When cubic perovskite CaCsF3 (gap: G0W0, wavelength: 157, thickness: 500) is calculated with DFT-r2SCAN, the computed Kane energy parameter of the lowest vertical band-to-band transition is 7.81 eV.
When NbOBrCl (space group C2/c) (gap: HSE06, wavelength: 496, thickness: 500) is calculated with DFT-r2SCAN, the computed Kane energy parameter of the lowest vertical band-to-band transition is 0.03 eV.
When MgO16Sb2Ti5 (space group Cmmm) is calculated with DFT-r2SCAN, the computed Kane energy parameter of the lowest vertical band-to-band transition is 0.00 eV.
We ran DFT-r2SCAN on Cs2O7S2 (space group C2) and found that its computed Kane energy parameter of the lowest vertical band-to-band transition is 0.00 eV.
When paraelectric SbSI (space group Pnma) is calculated with r²SCAN+D4, the computed Kane energy parameter of the lowest vertical band-to-band transition is 0.21 eV and the computed absorption onset relative to the band gap is 0.13 eV.
We ran r²SCAN+rVV10 on elpasolite Cl6Cs2NaSc and found that its computed Kane energy parameter of the lowest vertical band-to-band transition is 0.00 eV.
We ran DFT-r2SCAN on AgNaO6Ta2 (space group R3) (gap: HSE06, wavelength: 1310, thickness: 500) and found that its computed Kane energy parameter of the lowest vertical band-to-band transition is 0.17 eV.
When BaGaHSi (space group P3m1) is calculated with DFT-r2SCAN, the computed Kane energy parameter of the lowest vertical band-to-band transition is 1.00 eV and the computed absorption onset relative to the band gap is 0.51 eV.
When C2Na2 (space group I4_1/acd) is calculated with DFT-r2SCAN, the computed Kane energy parameter of the lowest vertical band-to-band transition is 0.02 eV.
When HfS4Ti (space group P-3m1) is calculated with r²SCAN+D4, the computed Kane energy parameter of the lowest vertical band-to-band transition is 1.54 eV.
We ran DFT-r2SCAN on LuGaS2 (space group R3m) and found that its computed Kane energy parameter of the lowest vertical band-to-band transition is 1.66 eV.
When BaKNa3P2 (space group R3m) is calculated with r²SCAN+rVV10, the computed Kane energy parameter of the lowest vertical band-to-band transition is 5.91 eV.
We ran DFT-r2SCAN on OZn and found that its computed Kane energy parameter of the lowest vertical band-to-band transition is 3.18 eV.
When Ca2Mg6N6Sr (space group P-31m) is calculated with DFT-r2SCAN, the computed Kane energy parameter of the lowest vertical band-to-band transition is 3.83 eV.
When BaS2Tl2 (space group R-3m) is calculated with r²SCAN+rVV10, the computed Kane energy parameter of the lowest vertical band-to-band transition is 1.19 eV and the computed absorption onset relative to the band gap is 0.46 eV.
When Cl6In2LiSc (space group Fm-3m) is calculated with r²SCAN+rVV10, the computed Kane energy parameter of the lowest vertical band-to-band transition is 0.00 eV.
When Cl6Hg3Se2Zr (space group P2_1/c) is calculated with r²SCAN+rVV10, the computed Kane energy parameter of the lowest vertical band-to-band transition is 0.32 eV.
When Br2FRb (space group P4/mmm) is calculated with DFT-r2SCAN, the computed Kane energy parameter of the lowest vertical band-to-band transition is 0.04 eV.
When Li2Na2P2Sr (space group R-3m) is calculated with r²SCAN+rVV10, the computed Kane energy parameter of the lowest vertical band-to-band transition is 2.28 eV and the computed absorption onset relative to the band gap is 0.53 eV.
We ran r²SCAN+rVV10 on Cs2As3 (space group Fmmm) and found that its computed Kane energy parameter of the lowest vertical band-to-band transition is 0.07 eV.
We ran DFT-r2SCAN on O5PTa (space group Pnma) and found that its computed Kane energy parameter of the lowest vertical band-to-band transition is 0.00 eV.
We ran DFT-r2SCAN on BaCdO2 (space group Cmcm) and found that its computed Kane energy parameter of the lowest vertical band-to-band transition is 0.00 eV.
We ran r²SCAN+rVV10 on CaILiTe (space group P4/mmm) and found that its computed Kane energy parameter of the lowest vertical band-to-band transition is 3.56 eV.
We ran r²SCAN+rVV10 on Ag5Hg4P8Cl5 (space group C2/m) and found that its computed Kane energy parameter of the lowest vertical band-to-band transition is 0.00 eV.
When Ba10Cl3I9Te8 (space group P4) is calculated with r²SCAN+rVV10, the computed Kane energy parameter of the lowest vertical band-to-band transition is 2.95 eV.
When Ba3I8Ra5Te8 (space group Cm) (gap: HSE06, wavelength: 589, thickness: 500) is calculated with DFT-r2SCAN, the computed Kane energy parameter of the lowest vertical band-to-band transition is 0.58 eV.
We ran DFT-r2SCAN on Al2CaP2 (space group P6_3/mmc) and found that its computed Kane energy parameter of the lowest vertical band-to-band transition is 3.67 eV.
When As2Li4Sr (space group R-3m) is calculated with r²SCAN+rVV10, the computed Kane energy parameter of the lowest vertical band-to-band transition is 1.48 eV and the computed absorption onset relative to the band gap is 1.02 eV.
When GaO (space group Imm2) is calculated with r²SCAN+rVV10, the computed Kane energy parameter of the lowest vertical band-to-band transition is 3.71 eV.
We ran DFT-r2SCAN on IOSb (space group P2_1) and found that its computed Kane energy parameter of the lowest vertical band-to-band transition is 4.59 eV.
We ran r²SCAN+rVV10 on Br3Cl3In2Zr (space group R3) and found that its computed Kane energy parameter of the lowest vertical band-to-band transition is 0.23 eV.
We ran DFT-r2SCAN on Ti4Nb2O13 (space group C2/c) and found that its computed Kane energy parameter of the lowest vertical band-to-band transition is 0.00 eV.